DFT results

Calculations on B(CH3)3 + PH3 → CH3B(CH3)PH2 + CH4 (gas-phase protonolysis) with transition-state theory with Eckart tunneling on ωB97M-V//ωB97X-D3(BJ) (remark: this method missed its lab check on rates) yield a log10(k∞/k_coll) at 100 °C of -22.1, a log10(k∞/k_coll) at 200 °C of -18.4, a log10(k∞/k_coll) at 300 °C of -16.0 and a log10(k∞/k_coll) at 400 °C of -14.3.
Calculations on Ca on Al's site next to Ge on Al's site in α-Al2O3 in R-3c (charge +1, spin 1/2, about C1 symmetry, nucleus: Ca with 6 O at 2.06 to 2.37 Å, part of the defect, 4.08 Å from the atom with the most spin) with HSE06 (remark: the isotropic part lacks core polarization) yield a smallest-magnitude principal value of the ⁴³Ca hyperfine tensor of -8.69 MHz, a middle principal ⁴³Ca hyperfine interaction constant by absolute value of -8.70 MHz and a ⁴³Ca principal hyperfine constant A3 (largest in magnitude) of -19.2 MHz.
Calculations on Si diffusion into the Rh(111) surface (1.8 Si atoms/nm², from its most stable site on the surface to that 2.15 to 4.3 Å deep) with r²SCAN+rVV10 + harmonic transition-state theory on rescaled rev-vdW-DF2 geometries and vibrations (remark: not checked against measurements; the slab may have a lower magnetic state; the saddle leads to a state with a displaced host atom) yield a common logarithm of the first-order rate constant (s⁻¹) at 200 °C of -21.6, a common logarithm of the first-order rate constant (s⁻¹) at 300 °C of -15.6 and a common logarithm of the first-order rate constant (s⁻¹) at 400 °C of -11.4.
Calculations on O-site N neighboring a vacant O site in beta-gallium(III) oxide (on the O site with 4 Ga neighbours at a mean 2.01 Å and the O site with 4 Ga neighbours at a mean 2.01 Å, net spin 1 μB at charge +2 and 0 μB at charge +1, in a metastable form at charge +2) with r²SCAN (remark: the host also self-traps holes; from an extrapolated curve; such barriers missed their lab check, and real ones can be far lower) yield a Marcus barrier for valence-band hole capture by the +1 charge state of 0.19 eV.
With HISS, we obtain for Cl on O's site in monoclinic ZrO2 in P21/c (on the O site with 3 Zr neighbours at a mean 2.09 Å, net spin 0 μB at charge +3 and 1 μB at charge +2, in a metastable form at charge +2) (remark: it has rearranged away from the named sites; the same atoms are lower as another defect; one charge is never the lowest (negative U); one vibration describes it poorly; such values missed their lab check) an effective phonon energy ħΩ in charge state +3, along the +3/+2 configuration coordinate of 47 meV, a Huang–Rhys factor on the q = +2 potential energy surface, starting from the q = +3 structure of 120, an effective phonon energy ħΩ in charge state +2, along the +3/+2 configuration coordinate of 30 meV and a luminescence band width at 0 K for capture of an electron by the defect with charge +3 of 0.80 eV.
With r²SCAN+rVV10, we obtain for a 5-atom Fe nanocluster on β-Si3N4(10-10) whose surface holds 4.5 NH2 and 4.5 NH per nm² (lowest form found, unreacted with the surface) (remark: this method missed its lab check) an excess energy per atom relative to the bulk metal of 2.10 eV and a mean adsorption energy per atom relative to free atoms (positive = exothermic) of 2.78 eV.
Calculations on the reactant complex of the gas-phase protolysis Ta((CH3)3CN)(N(CH3)2)3 + (CH3)2NNH2 → Ta(CH3N(CH3)NH)((CH3)3CN)(N(CH3)2)2 + HN(CH3)2 (singlet) with PBE0-D3(BJ)//ωB97X-D3(BJ) (remark: not checked against measurements) yield a ΔH_298 with respect to the isolated reactants of -37.8 kJ/mol.
With HSE06, we obtain for interstitial H near the interface of SiO2 on relaxed Si0.75Ge0.25(001) (0.2 Å into the Si0.75Ge0.25 from interface 1, bonded to 2 Si at charge +1, bonded to 1 Si at charge -1) (remark: one site in one model; its depth differs with its charge; this method missed its lab check) a U_eff = E(q+1) + E(q−1) − 2E(q) at q = 0 of -0.44 eV.
With r²SCAN+rVV10, we obtain for a surface O atom (bonded to 3 Zn, and to Zr of the adsorbate; 0.3 Å above the adsorbate-free surface's top heavy atom) beside the adsorbed product of the step Zr(NMe2)4 → Zr(NMe2)3* + NMe2* on bare wurtzite ZnO(10-10) surface (coverage 0.75 per nm²) (remark: the product may have lower forms) a min. O-Zn bond distance of 2.06 Å, a longest O–Zn bond length of 2.21 Å and a bond length between surface O and adsorbate Zr of 2.05 Å.
Calculations on Al-site Y neighboring Al-site Zr in AlN (aluminum nitride) (in its lowest form at each charge) with r²SCAN (remark: not checked against measurements) yield a minimum eigenvalue of the elastic dipole tensor P(q = +1), electron chemical potential at the VBM (positive for a defect that expands the host) of 26.0 eV, a middle principal elastic dipole moment at charge +1, Fermi level at VBM (sign convention: positive expands the crystal) of 28.6 eV and a P_max(q = +1, EF = E_VBM), largest eigenvalue of the elastic dipole tensor (positive = expansion) of 28.8 eV.
With r²SCAN on PBEsol geometries, we obtain for anti-site disordering in MoSi2 (molybdenum disilicide) in #139 (long-range order parameter 0.90, where 1 is ordered and 0 random, begun with parallel moments) (remark: this functional tends to overestimate metals' moments; relaxed without spin) a density of states at the Fermi level of 0.21 states/(eV atom) and an excess energy per atom over the defect-free crystal of 0.167 eV atom⁻¹.
With dielectric-dependent r²SCAN hybrid on r²SCAN geometries, we obtain for Au substituting for Ga at the Ga-core 60° perfect dislocation in GaAs (gallium arsenide) in #216 (Burgers vector 1/2⟨110⟩, line along ⟨110⟩, glide plane (111), core structure: glide set, with a 5/7 ring and a single period, one defect per 16.0 Å of line) (remark: the same calculation in r2SCAN missed its lab check in Si; includes the potential of a charged line, which depends on the cell) a binding energy to the dislocation (positive = attractive) for a mid-gap Fermi level, charge state -2 at the core and -1 in the bulk of 1.60 eV.
With optB88-vdW on rev-vdW-DF2 geometries, we obtain for an ordered monolayer of the carboxylic acid C9H18O2 (R-COOH → RCOO* + ½ H2, R = octyl) on uncoated ZrN(100) substrate (3.18 molecules per nm², 1 per cell) (remark: not checked against measurements) an energy change per molecule on reaction of the gas with the uncoated surface (negative if energy is released) of -3.90 eV.
Calculations on an ordered monolayer of the carboxylic acid C5H10O2 (R-COOH → RCOO* + ½ H2, R = butyl) on bare β-Mo2N(001) (3.69 molecules per nm², 2 per cell) with r²SCAN+rVV10 on rev-vdW-DF2 geometries (remark: not checked against measurements; r2SCAN+rVV10's magnetism here may be an artefact; the uncoated surface has a lower, rebuilt form) yield an energy change per molecule on reaction of the gas with the uncoated surface (negative if energy is released) of -2.93 eV.
Calculations on Sc in solid solution in TiC (titanium carbide) in #225 (rich limits set by the pure elements or spontaneous vacancies, ignoring other compounds) with r²SCAN (remark: this method missed its lab check; this route is in doubt) yield an activation energy for Ti-vacancy-mediated diffusion at equilibrium under Ti-rich conditions, referenced to the most stable site of 10.80 eV and an activation energy for Ti-vacancy-mediated diffusion at equilibrium under C-rich conditions, referenced to the most stable site of 10.00 eV.
Calculations on the band of the rock of CH3 bonded to N (mixed with the antisymmetric N-C stretch of CH3 bonded to N; the 3rd highest in wavenumber of 4 such; 5 modes per cell) at the reacting site after the step Hf(NMe2)4 → Hf(NMe2)3* + NMe2* on bare Ir(111) (1.0 nm² cell) with r²SCAN+rVV10 (remark: not checked against measurements; the product may have lower forms) yield an IR intensity per cell with the field normal to the surface of 0.2 km/mol.
Calculations on the reaction WCl6* + AlH3* → WCl5* + AlH3Cl* on W(110) with r²SCAN+rVV10//rev-vdW-DF2 (remark: this method puts whole depositions too far uphill) yield an energy change of the surface reaction, each species adsorbed on its own of -4.09 eV.
Calculations on a C atom (bonded to 3 H and N; one of 4 alike) of intact adsorbed SiMe2(NMe2)2 on bare NiAl (110) substrate (coverage 1.08 per nm²) with PBEsol ΔSCF on r²SCAN+rVV10 geometries (remark: not checked against measurements; the hole is probably overscreened in this small cell) yield a vacuum-referenced C 1s binding-energy shift (work function of the adsorbate-free surface added) vs. gas-phase SiMe2(NMe2)2 (C bonded to 3 H and N) of -0.16 eV.
Calculations on a bilayer of ZrSSe (Se-Zr-S from the bottom) on GaSe in AbbA CaB stacking (sites lettered from the bottom, anions in capitals, strained to a common lattice) with HSE06 on r²SCAN+rVV10 geometries (remark: not checked against measurements) yield a valence-band maximum (VBM) energy referenced to the upper vacuum level, at a fraction 0.18 of the path from Γ to K of -6.120 eV, a contribution of layer 1 from the bottom to the valence band maximum of 88 %, a contribution of layer 2 from the bottom to the valence band maximum of 12 %, a conduction band edge at M with respect to the vacuum level above the slab of -4.949 eV, a layer 1 contribution to the CBM (layers counted from the bottom) of 0.00 % and a layer 2 contribution to the CBM (layers counted from the bottom) of 100 %.
Calculations on the reaction Ta(NH3)Cp2* → Ta(NH3)(Cp)* + (Cp)* on N-terminated ε-TaN(10-11) with rev-vdW-DF2 (remark: this method missed its lab check; a much lower path may exist; an earlier saddle may be higher; only an estimate, as no saddle converged) yield a reaction barrier measured from the adsorbed reactant of 1.23 eV.
With HSE06 on r²SCAN+rVV10 geometries, we obtain for layered hexagonal (held flat) ZnO with Na on 4.17% of the cation sites and Ga on 4.17% of the cation sites (stress-free, one quasi-random Zn44Na2Ga2O48 cell) (remark: not checked against measurements) a VBO vs. wurtzite phase, anion-site alignment of -0.03 eV and a shift of the conduction band minimum from its wurtzite-phase value, referenced to the anions of 0.04 eV.
With PBEsol, we obtain for wz-GaN:Zn,Si with 16.7% Zn and 16.7% Si as percentages of all cation sites ((0001) film at +2% biaxial strain, one quasi-random Ga32Zn8Si8N48 cell, lowest unconstrained path found for polarization reversal in 48 formula units) (remark: not checked against measurements) a ferroelectric switching barrier of 92.2 meV per formula unit.
With HSE06, we obtain for Pca2₁ ZrO2 with Sr on 6.25% and W on 6.25% of the cation sites (stress-free, one quasi-random Zr28Sr2W2O64 cell) (remark: not checked against measurements; uncertain, as one strain is very soft) a Hill average of the bulk modulus, KH of 159 GPa and a GH of 83 GPa.
Calculations on N interstitial at the coincidence-site interface between θ-CuAl2(001) (Al-terminated) and WC-type TaN(0001) (Ta-terminated) (one solute atom per 1.08 nm², matched at 3:15 surface cells, rotated by 15°, TaN strained by 0.1% and -3.7%) with r²SCAN (remark: not checked against measurements; an idealized interface, with no sites tried inside the TaN) yield a segregation energy at the most stable site, relative to an interstitial site in bulk CuAl2 (negative = favourable) of -0.46 eV.
Calculations on an O atom (bonded to 2 Ga and 1 Zn; 2.88 Å from the defect) at interstitial H (charge +1; as a hydroxyl; nearest metals Zn at 2.3 Å, Ga at 2.4 Å, Zn at 2.5 Å, Ga at 2.7 Å and Ga at 3.2 Å) in amorphous Ga-Zn oxide (Ga:Zn = 2:1) with LAK on r²SCAN geometries (remark: such values missed their lab check; a learned potential made the glass; includes a lasting rearrangement of the glass) yield a NQCC C_Q for ¹⁷O of 5.89 MHz.
With r²SCAN, we obtain for an In atom (with a share of the trapped electrons; neighbours O at 2.19, 2.21, 2.24 and 2.36 Å; H at 2.32 Å; nearest metal In at 2.88 Å; 2.06 Å from the defect) at an O vacancy holding one H (charge -1; as H on metal; the missing O was bonded to 2 In and 1 Zn; nearest metals Zn at 1.9 Å, In at 2.1 Å, In at 2.2 Å, Zn at 2.6 Å and Zn at 2.9 Å) in amorphous indium-zinc oxide (1:3 In:Zn) (remark: not checked against measurements; a learned potential made the glass; it may ionize in a larger cell; metals trap two of the electrons, and in HSE06 such forms are almost never as stable as charge +1; without the cell's charged background, about 0.2 eV higher per unit of positive charge; with the core hole its sign may differ) an In 1s XPS binding energy shift (initial-state approximation) referenced to the mean of all In sites in the defect-free film of 0.33 eV and an initial-state contribution to the In 1s binding energy shift, referenced to the same atom with no defect present of 0.48 eV.
With r²SCAN, we obtain for Al on C's site next to B on C's site in C in Fd-3m (charge 0) (remark: such values missed their lab check; one k-point can split like atoms by about 0.3 eV) an initial-state contribution to the C 1s XPS binding-energy shift from the pristine crystal, averaged over 3 atoms 1.8 Å from the defect centre of -0.14 eV, an initial-state contribution to the C 1s XPS binding-energy shift from the pristine crystal, averaged over 3 atoms 2.3 Å from the defect centre of -2.18 eV, an initial-state contribution to the C 1s XPS binding-energy shift from the pristine crystal, averaged over 2 atoms 2.8 Å from the defect centre of -0.17 eV, an initial-state contribution to the C 1s XPS binding-energy shift from the pristine crystal, averaged over 3 atoms 3.0 Å from the defect centre of 0.72 eV and an initial-state contribution to the C 1s XPS binding-energy shift from the pristine crystal, averaged over 3 atoms 3.4 Å from the defect centre of 0.36 eV.
Calculations on polar orthorhombic (Pca2_1) Hf0.5Zr0.5O2, La on 6.25% of cation sites, Ce on 3.12% of cation sites, compensating O vacancies on 1.56% of O sites (stress-free, one quasi-random Zr15Hf14La2CeO63 cell, uniform polarization reversal with oxygen crossing the cation planes, through Pbcm) with HSE06 on r²SCAN+rVV10 geometries yield a theoretical band-gap energy (at the transition state) of 3.67 eV.
With HSE06-D3(BJ) on r²SCAN+rVV10 geometries, we obtain for one Br atom on a free-standing trigonal prismatic (1H) MoS2 monolayer with one top-plane S atom removed (remark: r2SCAN+rVV10 missed the one such barrier measured; bonds of the sheet break open; partly strain, at r2SCAN+rVV10's lattice constant) a relative energy ΔE at the permeation TS (vs. free atom) of 5.00 eV, a saddle-point energy for passage through the sheet, referenced to ½ Br2 of 6.15 eV and a relative energy of the penetration transition state, pristine-sheet adatom reference of 5.74 eV.
Calculations on O in an interstitial position neighboring a vacant Al site in intermetallic Al2Ca in #227 with r²SCAN (remark: not checked against measurements) yield a ΔEf relative to the most stable O site (Al-rich limit set by E_f = 0 for a native defect) of 1.51 eV, a ΔEf relative to the most stable O site (Ca-rich limit set by E_f = 0 for a native defect) of 0.37 eV and a formation energy above that of the most favorable O site, for chemical potentials at the middle of their allowed range of 0.94 eV.
Calculations on the reaction Ti(CH3)2(Cp)* → Ti(CH3)(Cp)* + CH3* on Si-terminated TiSi(210) (axes b < c < a) with rev-vdW-DF2 yield a stretched Ti-C bond length in the TS geometry (bond breaking) of 2.88 Å, a modulus of the imaginary harmonic frequency of the transition structure on a rigid slab of 106 cm-1, a net atomic Bader charges summed over the adsorbate in the transition state of -0.38 e and a zero-point energy correction to the forward activation energy of -0.04 eV.
Calculations on Hf-site Al neighboring a vacant O site in HfO2 (hafnia) in #29 (charge +2, spin 1/2, on the O site with 4 Hf at a mean 2.18 Å, about C1 symmetry, nucleus: Hf with 7 O at 2.01 to 2.32 Å, 2.32 Å from the atom with the most spin) with DD-PBE0 on HSE06 geometries (remark: the electron may be partly the host's own) yield an atomic spin population (Voronoi partitioning) of -0.006 electrons.